Computed values

We ran r2SCAN+rVV10 on AcO (space group P3m1, #156) and found that its formation energy is -3.02 eV/atom. We ran r2SCAN meta-GGA on Sc2Ti11Mo8Pt3B24 (space group Pmmm) and found that its formation energy is -0.93 eV/atom. We ran r2SCAN meta-GGA on silver indium oxide (space group R-3m, #166) (treated as non-magnetic) and found that its formation energy is -1.13 eV/atom. When TaIn5Cs4Se12 (space group I-42m, #121) is calculated with HSE06 hybrid DFT, the formation energy is -0.97 eV/atom. When Y3O3(OH)Se (space group R-3m) is calculated with optB86b-vdW, the formation energy is -3.05 eV/atom. When Al2Ca5 (space group Ibam, #72) is calculated with r2SCAN meta-GGA, the formation energy is -0.17 eV/atom. When BiZn2Sb3O12 (space group Cmm2) is calculated with HSE06 hybrid DFT, the formation energy is -1.30 eV/atom. We ran r2SCAN meta-GGA on Mg15AlTe16 (space group C2/m) and found that its formation energy is -0.99 eV/atom.